{"compound": "Ni12Pt12B", "space_group": "Fmmm, no. 69", "method": "r2SCAN", "magnetic moment per atom [μB per atom]": 0.6}
{"compound": "Zn5O4S", "space_group": "Cmc2_1, no. 36", "method": "r2SCAN", "mass per unit volume [g/cm3]": 5.38, "energy above the convex hull of competing phases [meV per atom]": 42, "cohesive energy of the solid [eV atom⁻¹]": 3.63}
{"compound": "Li2CaO2", "space_group": "P-3m1, no. 164", "method": "an optimally tuned hybrid (PBE-based)", "excess of the minimum direct energy gap over Eg as predicted by the optimally tuned hybrid [eV]": 0.19, "tuned short-range Hartree–Fock exchange fraction [%]": 31.3, "Wannier spread Ω of the orbital used for tuning [Å²]": 1.04}
{"compound": "Na2LaInPb4", "space_group": "I4/mmm", "system": "(114) surface", "method": "r²SCAN+rVV10", "surface energy [J/m^2]": 0.6}
{"compound": "La7ScTi8Sb8O48 (11-20) surface", "space_group": "P312, no. 149", "method": "r2SCAN", "remark": "perhaps lowered by a distortion", "surface energy [J/m^2]": 2.1}
{"compound": "IrAsTe", "space_group": "P213", "method": "DD-r²SCANH with spin-orbit coupling", "computed energy gap [eV]": 1.3}
{"compound": "Zr14O3N13 (0 0 1) surface", "space_group": "Pm, no. 6", "method": "r2SCAN", "surface energy [J/m^2]": 0.1}
{"compound": "TbFeSi", "space_group": "P4/nmm, no. 129", "method": "PBEsol", "incompressibility [GPa]": 101}